DFT results

When CsZnBr3 (C2/c) is calculated with r2SCAN+rVV10, the net moment is 0.0 μB/atom.
When Sc2InS (P63/mmc) (face: (0 0 1)) is calculated with a learned potential, on slabs that it relaxed and DFT didn't, the mean surface energy of the equilibrium shape, from slabs that a learned potential relaxed and DFT didn't is 1.25 J/m², the share of the equilibrium shape on its main form of face, from slabs that a learned potential relaxed and DFT didn't is 43 %, the flatness of the equilibrium shape, from slabs that a learned potential relaxed and DFT didn't is 1, the elongation of the equilibrium shape, from slabs that a learned potential relaxed and DFT didn't is 1.44, the sphericity of the equilibrium shape, from slabs that a learned potential relaxed and DFT didn't is 0.93 and the share of the equilibrium shape on {001}, from slabs that a learned potential relaxed and DFT didn't is 3.1 %.
When the (101) surface plane of orthorhombic polyethylene (CH2) is calculated with the study of adsorption in HSE06+D4 (starting from r2SCAN+rVV10's structures), the adsorption energy of CO by HSE06+D4 is -0.09 eV.
When AgCuHgGeS4 (I-4) (carriers: holes) is calculated with HSE06, the hole mass in HSE06, in the lightest direction is 0.91 mₑ, the hole mass in HSE06, in the heaviest direction is 0.95 mₑ, the assured density-of-states mass of the holes in HSE06 is 1.50 mₑ, the complexity factor of the holes in HSE06 is 2.0, the assured complexity factor of the holes in HSE06 is 2.0 and the least vertical distance from the holes' band to the next, near its edge, in HSE06 is 0.02 eV.
When Hg8Cd7IrTe8Se8 (P1) is calculated with r2SCAN+rVV10, the net moment is 0.0 μB/atom.
When Bi2Mg4O9 (P-3c1) is calculated with a calculation of effective masses (r2SCAN on HSE06's structure, without spin-orbit coupling), the electron mass in the lightest direction is 0.35 mₑ, the electron mass in the heaviest direction is 0.36 mₑ, the density-of-states mass of the electrons is 0.34 mₑ, the electrons' distance to the next band at their edge is 0.92 eV, the electrons' least distance to the next band, among the states near their edge is 0.68 eV and the distance from the electrons' edge to the other spin's is 0.00 eV.
When the (10-1) surface of ScTi5N6 (C2/m) is calculated with the study of adsorption in HSE06+D4 (starting from r2SCAN's structures), the adsorption energy of H by HSE06+D4 is 0.16 eV.
We ran r2SCAN on CoRuAl2 (P4/mmm) (remark: the magnetic order is undecided) and found that its largest atomic moment is 0.61 μB, its magnetisation is 0.00 T, its size of the spin polarisation at Fermi level is 0.00 % and its lead of parallel spins over the best other order is -5 meV per magnetic atom.